DFT results

formula, symmetry, system, method, remark, result
Ta2Hf2MoP5, P-6m2, on the lattice of Ta2Nb2MoP5, HSE06 hybrid DFT, -, density of states within about 0.2 eV of the Fermi energy 0.456 states/eV per atom
rhombohedral Li4SrAs2, R-3m, -, DFT-LDA, -, enthalpy of formation -0.91 eV atom⁻¹
cubic ZnIr2Ga, Fm-3m, -, AM05, -, calculated band gap 0.00 eV
Hg5SSeTe3, R3m, +1% uniaxial strain along [0001], r2SCAN meta-GGA, -, E_strain 0.552 meV atom⁻¹; uniaxial tensile stress (negative in compression) 0.550 GPa
trigonal MgLaAgP2, P3m1, -, HSE06 hybrid DFT, -, calculated band gap 1.28 eV
trigonal Zr3S2Se4, P-3m1, "(0001) biaxial strain, ε = +2%", HISS, -, calculated band gap 1.54 eV
cubic Ca2AuP, Fm-3m, -, DFT-LDA, doubtful: the gap is so narrow that the bands may be inverted, conduction-band effective mass 0.12 m_0
tetragonal PtNi5, P4/mmm, using the CoNi5 cell parameters, PBEsol+DMFT, -, maximum PM-phase persistent d-shell moment 0.307 μB; max. instantaneous d moment 1.045 μB; mass enhancement factor 2.010
Zn2Sn2AsBiSb2, C2, -, DFT-LDA, -, density of states within about 0.4 eV of the Fermi energy 0.077 states/eV per atom; highest phonon frequency at q = 0 for the cell used in the calculation 241.5 cm-1; mixing energy relative to Zn2Sn2AsSb3 and Zn2Sn2AsBi3 in the C2 structure -2.038 meV atom⁻¹
orthorhombic RuMo2Al, Ama2, -, r2SCAN meta-GGA, -, electron-phonon coupling constant λ 0.602; average distance an electron travels between collisions at 300 K 3.715 nm
BiInO2S, P4mm, -, DFT (PBEsol), -, enthalpy of formation -1.18 eV atom⁻¹
trigonal Hf2C, P-3m1, -, HSE06 hybrid DFT, -, lowest zone-centre optic mode frequency (negative when imaginary) 128.9 cm-1